Simulation summary

HSE06-D3(BJ) on r2SCAN+rVV10 geometries run on bilayer of GaSe-type GaInS2 (S-In-Ga-S from the bottom) on ZrS2 midway between AbC AccA and AbC BaaB stacking, stacking order: bottom → top, anions: uppercase, in-plane lattices: strained to match (remark: not checked against measurements; sensitive to the layer spacing, which this method didn't relax) finished: energy relative to AbC AccA stacking = 27.10 meV per unit cell
r2SCAN+rVV10 run on bilayer of GaSe-type Ga2SSe (Se-Ga-Ga-S from the bottom) on SnS2 in AbC CbbC stacking, stacking order: bottom → top, anions: uppercase, in-plane lattices: strained to match (remark: not checked against measurements) finished: energy relative to AbC AccA stacking = 68.74 meV per unit cell, vdW gap d_vdW (atomic plane to atomic plane) = 3.848 Å, Δφ (electrostatic potential in vacuum, above minus below) = -207.0 mV
LDA run on an antiparallel bilayer of GaSe-type InS on ZrSe2 midway between AbC AccA and AbC BaaB stacking, sites lettered from the bottom, anions in capitals, strained to a common lattice (remark: not checked against measurements) finished: energy relative to AbC AccA stacking = 24.64 meV per unit cell, vdW gap d_vdW (atomic plane to atomic plane) = 2.993 Å, Δφ (electrostatic potential in vacuum, above minus below) = -13.1 mV
r2SCAN+rVV10 run on bilayer of GaSe-type GaInS2 (S-Ga-In-S from the bottom) on SnS2 in AbC CbbC stacking, stacking order: bottom → top, anions: uppercase, in-plane lattices: strained to match (remark: not checked against measurements) finished: energy relative to AbC AccA stacking = 73.14 meV per unit cell, vdW gap d_vdW (atomic plane to atomic plane) = 3.788 Å, Δφ (electrostatic potential in vacuum, above minus below) = -414.2 mV